compound; symmetry; case; functional; remark; result
the reaction CHCHCHC* → CCHCHC* + H* on Ru(10-11); -; -; harmonic transition-state theory on RPBE//rev-vdW-DF2; -; "200 °C forward rate constant, log10(k/s⁻¹) 9.7; 300 °C forward rate constant, log10(k/s⁻¹) 10.3; 400 °C forward rate constant, log10(k/s⁻¹) 10.8; lg(k_rev/s⁻¹) at 300 °C, site-normalised, unit coverages 6.2"
YZnAl; P6_3/mmc, no. 194; cell and coordinates from the r²SCAN meta-GGA; LAK + Boltzmann transport with a constant mean free path; the same calculation in r2SCAN missed its lab check; "single-band carrier concentration at 295 K from the absolute value of the mean R_H 3.44 ×10²² cm⁻³; Hall-effect mobility at 295 K per nm of carrier mean free path 1.13 cm²/(V s)"
amorphous 1:1:2 indium-gallium-zinc oxide; -; "O atom (neighbours Zn at 1.98 Å (which has 4 O), Zn at 2.00 Å (4 O), In at 2.17 Å (6 O), In at 2.22 Å (6 O); 4.87 Å from the defect) at interstitial H (charge 0; as H on metal; nearest metals Zn at 1.7 Å, Zn at 2.0 Å, Ga at 2.6 Å, Ga at 3.3 Å and In at 3.3 Å)"; HSE06 on r2SCAN geometries; "a learned potential made the glass; the structure isn't a minimum in HSE06; this form is never the stable one in HSE06"; "isotropic component of the ¹⁷O hyperfine tensor -8.1 MHz; ¹⁷O hyperfine coupling A_xx (smallest-magnitude principal value) 0.8 MHz; intermediate-magnitude principal value of the ¹⁷O hyperfine tensor 1.0 MHz; ¹⁷O hyperfine coupling A_zz (largest-magnitude principal value) -25.9 MHz"
H at an interstitial site in amorphous In-Ga oxide (In:Ga = 1:2 at. ratio); -; per-site values, averaged; hybrid DFT (HSE06); "a learned potential made the glass; not checked against measurements; the RPA puts such levels lower in energy; some of its traps are shallow in r2SCAN, and may ionise in a larger cell"; "(−/+) level's depth below the conduction band minimum -0.55 eV; trap depth below E_C of the (+1/-1) level, after any downhill migration hop in each charge state -0.56 eV"
dissociative electron attachment to gas-phase IF4 yielding F⁻ and IF3; -; -; r2SCAN-D4//ωB97X-D3(BJ); not checked against measurements; thermochemical threshold at 0 K -1.03 eV
periodic bulk crystal of HfF4; C2/c; etch reaction HfF4(s) + 4 H2(g) → HfH4(g) + 4 HF(g); ωB97M-V//r2SCAN+rVV10; only r2SCAN+rVV10 has a lab check's verdict; overall reaction energy, normalised to the number of atoms removed 11.78 eV
zinc blende Si0.5Ge0.5; F-43m, no. 216; vanadium at an interstitial site, ordered alloy, at the energy minimum of the migration path; DFT (PBEsol); "a doubtful electronic state; not checked against measurements"; principal value of the isotropic elastic dipole tensor, P, for q = +2 and E_F = E_VBM (positive = expansive) 4.1 eV
NF3/α-Al2O3(0001) (clean surface); -; coverage 0.73 per nm², reacted: split into NO (with O from the surface, unbound) and 3 × F (on Al), 3 F-N bonds opened; HSE06-D3//r2SCAN+rVV10; "not checked against measurements; other products may be lower"; energy of reactive adsorption from the gas phase, negative for exothermic adsorption -6.30 eV
baddeleyite-type HfO2; -; carbon at an interstitial site (C_i), μ_tot(q = +3) = 1 μB, μ_tot(q = +2) = 0 μB, q = +2 in a metastable atomic configuration; hybrid DFT (HSE06); "one charge is never the lowest (negative U); the host also self-traps holes; such energies were too low in their lab check"; "vertical luminescence energy for valence-band hole capture, initial defect charge +2 0.51 eV; E_abs for hole photoemission to the valence band from q = +3 (vertical) 4.23 eV"
an adlayer of SiCl on Co(0001); -; 0.85 nm² cell; rev-vdW-DF2; lies above a mixture of thinner and denser layers in rev-vdW-DF2; "Φ at 3.5 adsorbates per nm² 5.16 eV; Δq_Bader per adsorbate (mean, negative for electron gain) at 3.5 nm⁻² 0.33 e"
reaction IrBr4(g) + e⁻ → IrBr3⁺(g) + Br(g) + 2e⁻; -; -; ωB97M-V//ωB97X-D3(BJ); "not checked against measurements; a ground state's spin is unsure"; thermochemical threshold at 0 K 10.95 eV
nitrogen-on-oxygen substitutional defect in Ga2O3 (amorphous); -; on a threefold-coordinated O site with Ga neighbors at 1.90, 1.90 and 1.98 Å in the pristine host; DFT (r2SCAN); "a learned potential made the glass; not checked against measurements, and a related check on crystals missed; the RPA puts such levels lower in energy; one site in one model"; (−/+) level's depth below the conduction band minimum 1.79 eV
an isolated pair of neutral Zn and Te atoms; -; lowest electronic state found, relative to the separate atoms; scalar-relativistic CCSD(T); not checked against measurements; "energy relative to the separated atoms at R = 2.2 Å -0.610 eV; energy relative to the separated atoms at R = 2.4 Å -0.760 eV"
interstitial H near the interface of HfO2 on Si(001); -; 3.7 Å into the Si from interface 1, the upper (001) face of Si against HfO2, bonded to 2 Si at charge +1, bonded to 1 Si at charge -1; DFT (r2SCAN); "one site in one model; a metastable level in HSE06; the same calculation in HSE06 missed its lab check"; (+1/0) charge transition level above the Si VBM 0.52 eV
amorphous In-Zn oxide (In:Zn = 1:5); -; "O atom (bonded to 4 Zn; 3.04 Å from the defect) at interstitial H (charge -1; as H on metal; nearest metals Zn at 1.7 Å, Zn at 1.9 Å, In at 2.5 Å, Zn at 2.6 Å and Zn at 2.7 Å)"; HSE06 on r2SCAN geometries; "such values missed their lab check; a learned potential made the glass; usually not the lowest form at this charge; the sign means little, as η is near 1"; C_Q (e²qQ/h) of ¹⁷O 2.23 MHz
one Ti atom on free-standing monolayer 1T-ZrS2 with two S vacancies, one in each face and as close as they can be; -; where it lands; r2SCAN+rVV10; this method missed its lab check; absolute out-of-plane displacement from the sheet mid-plane 2.09 Å
one Ca atom on free-standing pristine monolayer 1T-PtS2; -; where it lands; r2SCAN+rVV10; this method missed its lab check; absolute out-of-plane displacement from the sheet mid-plane 2.49 Å
near-interface O vacancy in SiO2/4H-SiC(11-20); -; at a depth of 4.0 Å in amorphous SiO2 from interface 2, 2-fold coordinated by Si; TASK; "one site in one model; not converged with the cell's size; the same calculation in HSE06 missed its lab check"; disproportionation energy U_eff for 2 D^q → D^(q+1) + D^(q−1), q = +1 -0.80 eV
a-Si3N4 with 4.3 NH2/nm² and 4.3 NH/nm²; -; "reaction C5H9O2* + H2 → tBuCOOH + H* at a full inhibitor layer of pivalic acid (bound by tBuCOOH + NH2* → C5H9O2* + NH3; 3.4 per nm²), cell footprint 1.16 nm²"; rev-vdW-DF2//r2SCAN+rVV10; "r2SCAN+rVV10 missed its lab check on layers' densities and losses; its edge-sharing tetrahedra may be unusually reactive; one patch of a glass that a learned potential made; the slab has a lower form"; "reaction energy with the products still adsorbed, referenced to the separated reactants 0.11 eV; E(separated products) − E(separated reactants) 1.03 eV; desorption energy E_des of the gas-phase product 0.92 eV"
gas-phase reaction [Mg(SiH3)2]2 → 2 Mg(SiH3)2; -; -; a collision-limit estimate on r2SCAN-D4//PBE0-D3(BJ); not checked against measurements; "log10 of an upper bound on the high-pressure rate constant in s⁻¹ at 200 °C 8.3; log10 of an upper bound on the high-pressure rate constant in s⁻¹ at 300 °C 10.1; log10 of an upper bound on the high-pressure rate constant in s⁻¹ at 400 °C 11.4"
hydroxylated anatase TiO2(001) with 4.7 terminal OH/nm²; -; etch step *Ti + *OH + HF(g) + NH3(g) → *Ti-F + H2O(g) + NH3(g) (HF turning OH into H2O, with NH3 as the proton's relay), simulation cell with a 1.28 nm² cross-section parallel to the surface; HSE06-D3(BJ)//r2SCAN+rVV10; "not checked against measurements; a barrierless path may exist; a higher saddle may lie on the way; the saddle covers only a later part of the step"; "reaction barrier with respect to the path's starting point 0.11 eV; saddle-point energy relative to the separated reactants -1.38 eV; effective activation energy E_a,eff (largest uphill climb from any state to a later one, desorption included) 1.12 eV"
1,3-dimethylimidazol-2-ylidene adsorbed on Si(100)-(2×1), with one Cl on each dimer atom; -; adsorbed without dissociation, 0.85/nm²; r2SCAN+rVV10; "not checked against measurements; a bond of the surface opens"; electronic adsorption energy ΔE_ads, exothermic negative -1.05 eV
a-InGaZnO4 (low density, 5.24 g/cc); -; O atom (bonded to 2 In and 1 Ga at 1.89 to 2.18 Å), defect-free quenched configuration #3; r2SCAN with semicore states; "such values missed their lab check; a learned potential made the glass"; C_Q (e²qQ/h) of ¹⁷O 4.75 MHz
additional Cl atom in a-WSi2; -; in one cell, at the most stable site, with nearby atoms W 2.36, W 2.40, Si 2.82 Å away, without zero-point energy; RPBE on rescaled r2SCAN geometries; "not checked against measurements; a site's energy may be too low, if the glass itself settled; a most stable site has a host atom moved to another place, and a lower one may have been missed; a learned potential made the glass"; dissolution energy per atom from gaseous Cl2 at the most stable site 0.76 eV
polar orthorhombic (Pca21) ZrO2 with Sc on 6.25% of the cation sites and compensating vacancies on 1.56% of the O sites; -; (001) film at +1% biaxial strain, one quasi-random Zr30Sc2O63 cell; DFT-LDA; not checked against measurements; theoretical E_g (counting any defect levels) 3.36 eV
amorphous 2:3:1 indium-gallium-zinc oxide; -; "Zn atom (bonded to 4 O; 3.71 Å from the defect) at interstitial H (charge -1; as H on metal; nearest metals Zn at 1.6 Å, Ga at 2.6 Å, Ga at 2.7 Å, Ga at 3.1 Å and Ga at 3.1 Å)"; HSE06 on r2SCAN geometries; "such values missed their lab check; a learned potential made the glass; usually not the lowest form at this charge"; C_Q(⁶⁷Zn) 23.7 MHz
GeO2/Ge(111) stack; -; "Ge atom (bonded to 4 O at 1.72 to 1.74 Å; 3.6 Å into the amorphous GeO2 from the interface) in a stack"; PBEsol ΔSCF on HSE06 geometries; "atoms' shifts narrowly missed their lab check; one small model of the interface; includes this model's interface dipole"; "ΔBE(Ge 2p) vs. the mean in the Ge interior 1.93 eV; initial-state (IS) term of the Ge 2p core-level shift (CLS) with the mean line inside the Ge taken as zero 0.04 eV; final-state part of the Ge 2p CLS (vs. Ge interior mean) 1.89 eV"
gaseous Rh(CO)(N2)⁺; -; triplet, cation of: carbonyl(dinitrogen)rhodium; ωB97X-D3(BJ); -; "net atomic charge of rhodium in the Hirshfeld scheme 0.64 e; net Hirshfeld charge on coordinated CO 0.18 e; Hirshfeld charge on the dinitrogen ligand 0.18 e; Hirshfeld spin on Rh 1.94; Hirshfeld spin density on the CO ligand 0.04; Hirshfeld spin population on the dinitrogen ligand 0.02"
Co(CO)4 adsorbed on Co/Si-terminated CoSi2(110); -; -; rev-vdW-DF2; "a pose with a barely broken bond is lower; some starts fell apart, so it may be short-lived"; "shortest Co–Si bond length between adsorbate and surface 2.42 Å; shortest C–Co bond length between adsorbate and surface 2.04 Å; shortest C–Si bond length between adsorbate and surface 2.13 Å; shortest O–Co bond length between adsorbate and surface 2.12 Å; length of the longest Co-C bond within the adsorbed species 1.88 Å; length of the longest C-O bond within the adsorbed species 1.21 Å"
α-cristobalite SiO2(101) with 4.9 F per nm²; -; "C atom (bonded to 3 H and Al; one of 2 alike) of intact adsorbed AlMe2Cl, coverage 0.61 per nm²"; r2SCAN ΔSCF on r2SCAN+rVV10 geometries; not checked against measurements; "C 1s XPS chemical shift vs. gas-phase Al(CH3)2Cl (its C bonded to 3 H and Al) -0.82 eV; initial-state part of the C 1s shift (relative to C bonded to 3 H and Al in gaseous AlMe2Cl) -0.30 eV; final-state (screening) part of the C 1s shift (relative to C bonded to 3 H and Al in gaseous AlMe2Cl) -0.52 eV"
Zn on the Ni site at the (110) twin boundary in MnP-type NiSi; -; GB solute coverage = 1.47 atoms nm⁻²; DFT (r2SCAN); not checked against measurements; E_seg at the most stable site vs. the same site type in bulk NiSi (negative if bound) -0.55 eV
gas-phase ion-pair formation e⁻ + Rh(C4H6) → Rh⁻ + 1,3-C4H6⁺ + e⁻; -; ligand: butadiene; PBE0-D3(BJ)//ωB97X-D3(BJ); "not checked against measurements; an atom's spin-orbit lowering may be too small"; thermochemical threshold at 0 K 9.81 eV